| Formula | Symmetry | Case | Functional | Computed minimum direct energy gap [eV] |
|---|---|---|---|---|
| FrTl2NbS4 | I-42m | -0.8% uniaxial strain along [110] | r²SCAN+D3(BJ)-ATM | 2.830 |
| AsLa2O2SbZn2 | P4mm | - | TASK | 0.898 |
| P4Se3 | Pnma | fixed As4Se3 cell | r²SCAN+D3(BJ) | 2.016 |
| Mg2SeTe | P3m1 | +4.5% shear, axes [0001] and [1-100] | DFT-PBEsol | 1.686 |
| LiH3N3C3O3Cl | R3m | - | OFR2 | 4.821 |
| Al2In3NP4 | R3m | - | HISS+SOC | 0.625 |
| Cs2BaCl2Br2 | I4/mmm | on the lattice of Cs2PbCl2Br2 | DFT-HSE06 | 5.635 |
| Al3InO10Si2 | Pnn2 | fixed Al3GaSi2O10 cell | DFT-PBEsol | 4.307 |